{"formula": "BaMgO2(001) surface", "sg": "Pnma", "xc": "the study of adsorption in HSE06+D4 (starting from r2SCAN's structures)", "F adsorption energy (HSE06+D4) [eV]": 0.198}
{"formula": "Pt3Si4(111) surface", "sg": "C2/m", "xc": "r2SCAN meta-GGA", "remark": "perhaps lowered by a distortion", "surface energy per unit area [J m⁻²]": 1.11}
{"formula": "Se2TeY2", "sg": "Pnma", "xc": "r2SCAN+rVV10", "volume [A^3/atom]": 26.4}
{"formula": "Pd5Ta", "sg": "C2/m", "xc": "r2SCAN meta-GGA", "volume [A^3/atom]": 15.1}